When the Ca₂Zn₃Ga₄Ge(112) surface (space group P4̄m2) (top layer ZnGa, then Ca₂ZnGa₂Ge) is calculated with r2SCAN meta-GGA, the outer atoms move out from slab middle (Ga) is -0.10 Å and the outer atoms move out from slab middle (Zn) is -0.21 Å.
When the Hf₂CuGe₄(110) surface (space group Cmcm) (top layer Hf, then Ge, Ge and Cu) is calculated with r2SCAN meta-GGA, the outer atoms move out from slab middle (Hf) is -0.33 Å.
When the Sc₄Zn₂InGa(0001) surface (space group R3̄m) (top layer a half-occupied layer of In, then Sc) is calculated with r2SCAN meta-GGA, the outer atoms move out from slab middle (In) is -0.06 Å.
We ran r²SCAN+rVV10 on the C₂₂H₃₄Co₂N₂O₂₀(100) surface (space group P1̄) (top layer O (out of CO), then a half-occupied layer of H, CO, O, a half-occupied layer of H, H, C (out of CO) and C) and found that its outer atoms move out from slab middle (O) is -0.79 Å.